conversion of the ring species cyclo[C(O)CHCHCHCHCHCHCH]* to cyclo[C(O)CCHCHCHCHCHCH]* with release of H* onto Cu(111) by RPBE//rev-vdW-DF2 (remark: not checked against measurements) -> reaction energy (each species adsorbed separately) 0.71 eV
amorphous In-Ga-O with In:Ga = 2:1, O atom (bonded to 3 In and 1 Ga at 2.11 to 2.23 Å), quenched sample no. 1, free of defects by LAK on r2SCAN geometries (remark: such values missed their lab check; a learned potential made the glass) -> quadrupole coupling C_Q of ¹⁷O 1.59 MHz
gas-phase ion-pair formation e⁻ + Mo(NtBu)2Br → Mo(NtBu)2⁺ + Br⁻ + e⁻ by B2GP-PLYP-D3(BJ)//ωB97X-D3(BJ) (remark: not checked against measurements; spin-contaminated) -> thermochemical threshold energy at 0 K 7.49 eV
elemental silicon-I, v_Si-In_Si, charge -2, spin 1/2, about C2h symmetry, nucleus: Si with 3 Si at 2.34 to 2.39 Å and 1 In at 2.83 Å, with the most spin, mean of 4 alike by r2SCAN on HSE06 geometries (remark: the isotropic part lacks core polarization) -> isotropic ²⁹Si hyperfine coupling a -168 MHz, axial ²⁹Si hyperfine coupling b (A∥ = a + 2b) -16.5 MHz
gas-phase DEA pathway from InH2(OH) to the fragment anion OH⁻ and its neutral counterpart InH2 by B2GP-PLYP-D3(BJ)//ωB97X-D3(BJ) (remark: not checked against measurements) -> thermochemical threshold energy at 0 K 2.20 eV
single aluminum atom on the (111) face of iridium by PBEsol (remark: the same calculation in r2SCAN+rVV10 missed its lab check on metal adatoms) -> adsorption energy from the free atom (negative if bound) -4.709 eV
splitting of a free GaCl2I molecule into neutral GaCl2 and I fragments by r2SCAN-D4//ωB97X-D3(BJ) (remark: not checked against measurements) -> bond dissociation energy at 0 K 2.87 eV
atomic H adsorbed on θ-TaN(0001), with a full layer of NH in the places of the next N, adsorbate density 1.12 nm^-2 by r2SCAN+rVV10 (remark: an idealized termination) -> net Bader charge on the adsorbate -0.47 e, work function change on adsorption -0.04 eV, magnitude of the adsorbate's Hirshfeld spin moment 0.00 μB
formation of CHOH* and O* from HCOOH* on the Mo(110) slab with Cp preadsorbed at a surface density of 2.3 nm⁻², slab area 1.75 × 10⁻¹⁴ cm² per cell by harmonic transition-state theory on rev-vdW-DF2 (remark: this method missed its lab check on clean surfaces' barriers; the barrier may be too high, as the path starts above the reactants' lowest state; any barrier to entering the layer is left out) -> log10 of the reaction probability per collision from the gas (300 °C, if the layer doesn't block it) 0.0
alpha-aluminum(III) oxide, H_i center, total magnetic moment 0 μB for q = +1 and 1 μB for q = 0 by HSE06 (remark: one charge is never the lowest (negative U)) -> transition level above valence band (+1/0) 6.07 eV, transition level below conduction band (+1/0) 2.04 eV
amorphous HfO2 with 6.7 OH per nm², O atom (bonded to N) of intact adsorbed N2O, coverage 0.84 per nm² by r2SCAN+rVV10 (remark: one small patch, and a learned potential made the glass) -> bond length O-N 1.18 Å, height above the adsorbate-free surface's top heavy atom -0.5 Å
layered hexagonal (held flat) AlN, stress-free by RPA@r2SCAN on r2SCAN+rVV10 geometries (remark: not checked against measurements) -> energy relative to the wurtzite phase 237.4 meV per formula unit